DFT results

Task: estimate the r2SCAN result for Au$_{2}$AgCa [Pmmn, #59].
Answer: colour CIELAB (L*) 90, colour CIELAB (a*) -2, colour CIELAB (b*) 6 and colour CIELAB (C*) 7